First-principles data

- HfZr₂Ni₃Sn₃ (space group Imm2, No. 44): SevenNet-0 (machine-learned potential) bulk modulus 119 GPa